With PBEsol, we obtain for the Y-Mn-Ni compound YMnNi4 in No. 216 a formation energy per atom of -0.24 eV per atom. With r²SCAN, we obtain for Mg3Zn4Se3Te4 in No. 160 a formation energy per atom of -0.84 eV per atom.